First-principles data

At the optB88-vdW//rev-vdW-DF2 level, the reaction BF2* → BF* + F* on Ir(100) (remark: not checked against measurements) shows a surface reaction energy ΔE, each adsorbate in its own cell of 0.31 eV.

According to RPBE//r2SCAN+rVV10, the reaction O-SiMe3* + Zr(NMe2)4 → O-Zr(NMe2)3* + SiMe3(NMe2) (inhibitor's displacement; following O-H* + SiMe3(NMe2) → O-SiMe3* + HNMe2; the grafted Si is bonded to one O of the surface) on SiO2(101) surface (α-cristobalite) bearing 4.9 OH/nm² as single silanols (1.63 nm² simulation cell) (remark: not checked against measurements; other bonds change too) has a reaction energy after desorption of the gaseous product, relative to the separated reactants of -0.87 eV and a pre-desorption reaction energy, from separated reactants to adsorbed products of 1.06 eV.

According to DD-PBE0 on r2SCAN geometries, an extra Ag atom in organosilicate glass (SiCOH) with one methyl group to each Si (charge +2, Fermi level at mid-gap, mean over cells' lowest sites) (remark: not checked against measurements; the glass is a bond-switching model; this method may prefer other sites) has a solution energy with a gas-phase Ag atom as reference of 3.68 eV.

At the harmonic transition-state theory on rev-vdW-DF2 level, the reaction Mo(PhEt)2* → Mo(PhEt)* + PhEt* on Mo(321) precovered with 7.8 H per nm² (1.67 nm² cell, PhEt: ethylbenzene) (remark: this method missed its lab check on clean surfaces' barriers; an adsorbate's ring lies on the surface, and has nearly left its metal; DFT didn't follow the whole path; may be too fast, as any rise to the separated fragments isn't counted) shows a log10(k_f/s⁻¹) at 200 °C of 8.3, a log10(k_f/s⁻¹) at 300 °C of 9.2 and a log10(k_f/s⁻¹) at 400 °C of 9.9.

At the ωB97M-V/SMD//B3LYP-D4 level, H3PO4-mediated Si–N bond scission in the SiBN model cluster SiF3-NHBH2 in water (explicit solvation by 3 further H2O, 1 mol dm⁻³ etchant, by an associative mechanism) (remark: this method missed its lab check) shows a ΔE_el(separated reactants → product complex) of -84.7 kJ mol⁻¹.

At the r2SCAN meta-GGA level, one impact of a neutral 50 eV Ar atom on pristine Cu(100) (normal incidence, impact line 0.95 Å from one top Cu atom and 1.75 Å from another top Cu atom, slab at 0 K, at peak force on the projectile) (remark: not checked against measurements; one trajectory, not a mean) shows a potential energy change ΔE_pot from the resting slab and far-off projectile of 19.80 eV.

At the r2SCAN on HSE06 geometries level, a Mn_{Ti} center in rutile TiO2 (charge +1, spin 2, about C1 symmetry, nucleus: O with 1 Mn at 1.96 Å and 2 Ti at 2.19 Å, 1.96 Å from the atom with the most spin) (remark: a lower, rearranged state exists) shows a ¹⁷O C_Q of -9.49 MHz and a site spin magnetisation (Voronoi-cell integration) of 0.709 electrons.

At the PBEsol on HSE06 geometries level, interstitial Ir in monoclinic HfO2 (P21/c) (charge 0, spin 1/2, about C1 symmetry) (remark: this charge is never the stable one) shows a spin population summed over all Hf atoms of 0.11 electrons, a spin population summed over all Ir atoms of 0.50 electrons and a spin population summed over all O atoms of 0.39 electrons.

According to r2SCAN meta-GGA, an O atom (bonded to 3 Ga; 2.77 Å from the defect) at interstitial H (charge +1; as a hydroxyl; nearest metals Ga at 2.4 Å, Ga at 2.5 Å, Ga at 2.7 Å, Ga at 3.0 Å and Ga at 3.5 Å) in a-Ga2O3 (remark: not checked against measurements; a learned potential made the glass; includes a lasting rearrangement of the glass; without the cell's charged background, about 0.2 eV higher per unit of positive charge; with the core hole its sign may differ) has an initial-state chemical shift of the O 1s binding energy from its mean in the defect-free film of -0.24 eV and an initial-state oxygen 1s core-electron binding energy minus that of the same atom without the defect of -0.07 eV.

At the harmonic transition-state theory on optB88-vdW//rev-vdW-DF2 level, the reaction CoCp(CO)* → Co(CO)* + (Cp)* on Co(0001) (remark: the same calculation in rev-vdW-DF2 missed its lab check on barriers; a ligand is bound by another atom than usual; the saddle has no imaginary mode on a rigid slab; the barrier may be far too high, as the path may not begin at the reactant's lowest pose) shows a log10 of the reverse rate coefficient in s⁻¹ per surface site at 300 °C, for unit coverages of the reacting species of 10.4.

According to HSE06 on r2SCAN geometries, an O atom (bonded to 3 In and 1 Zn; 2.95 Å from the defect) at interstitial H (charge -1; as a hydroxyl; nearest metals Zn at 2.3 Å, Zn at 2.5 Å, In at 2.6 Å, In at 2.6 Å and In at 2.8 Å) in non-crystalline In-Zn oxide of metal composition In:Zn = 1:2 (remark: such values missed their lab check; a learned potential made the glass; it may ionize in a larger cell; metals trap two of the electrons, and in HSE06 such forms are almost never as stable as charge +1; includes a lasting rearrangement of the glass) has a ¹⁷O quadrupole coupling C_Q (eQV_zz/h) of 1.61 MHz.

According to r2SCAN meta-GGA, Cd_{Ga}–O_{P} in zinc-blende GaP (charge 0, C3v symmetry, local vibrational mode: the only one, in a phonon gap) has a kinetic energy distribution (KED) fraction for the O atom in the defect of 0.77, a kinetic energy fraction of the mode localised on the largest contributor of the 3 Ga neighbours at 2.07 Å from the defect O of 0.02, a kinetic energy fraction of the mode localized on the 2nd largest contributor of the 3 Ga neighbors at 2.07 Å from the defect O of 0.02, a fraction of the mode's kinetic energy on a Ga atom 2.07 Å from the defect's O atom (3rd largest fraction among 3 such atoms) of 0.02 and a vibration angle of the defect's O atom from a ⟨111⟩ direction of 0 deg.

At the r2SCAN+rVV10 level, a free-standing rutile (P42/mnm) GeO2(101) slab with 6 cation layers (2×1 supercell, on each face 1 × (3 O → 2 N) per 46 Å²) (remark: not checked against measurements) shows an average bond distance in metal layer 1 counting inward from the surface (mean of top and bottom) of 1.826 Å, an average bond distance in metal layer 2 counting inward from the surface (mean of top and bottom) of 1.887 Å and an average bond distance in metal layer 3 counting inward from the surface (mean of top and bottom) of 1.888 Å.

At the rev-vdW-DF2 on r2SCAN+rVV10 geometries level, one O atom on free-standing graphene with a divacancy whose 4 rim atoms each carry one H (remark: r2SCAN+rVV10 missed the one such barrier measured; partly strain, at r2SCAN+rVV10's lattice constant) shows a ΔE from the free atom to the saddle point for through-sheet diffusion of -2.03 eV, an energy at the through-sheet transition state with respect to half an O2 molecule of 1.03 eV and an E_TS for crossing the sheet vs an adatom on the pristine sheet of 0.15 eV.

According to rev-vdW-DF2//r2SCAN+rVV10, SiH2(NHtBu)2 adsorbed on bare bixbyite In2O3(111) (not dissociated, surface concentration 0.56E14 cm-2) (remark: not checked against measurements; at best metastable, as a reacted form is lower in r2SCAN+rVV10) has an adsorbate binding energy E_b (more negative = stronger binding) of -1.58 eV.

At the r2SCAN+rVV10 level, (0001)-oriented wurtzite-type ZnO between N-terminated MoN(0001) electrodes at zero bias (8-cation-layer film, MoN (NiAs structure) strained to the film lattice, abrupt monodomain model, polarization pointing from the first layer to the last) (remark: not checked against measurements; an electrode reconstructed) shows an avg. cation Bader charge, cation plane no. 1 of 1.33 e, an avg. cation Bader charge, cation plane no. 2 of 1.31 e, an avg. cation Bader charge, cation plane no. 3 of 1.27 e, an avg. cation Bader charge, cation plane no. 4 of 1.27 e, an avg. cation Bader charge, cation plane no. 5 of 1.27 e and an avg. cation Bader charge, cation plane no. 6 of 1.27 e.